Simulation summary

HSE06 hybrid DFT run on SnPb3SSe2Te (Pmm2) (remark: doubtful: the cell and its end members may not have kept one structure) finished: energy of mixing from Pb4SSe2Te and Sn4SSe2Te in the Pmm2 structure = 0.140 meV/atom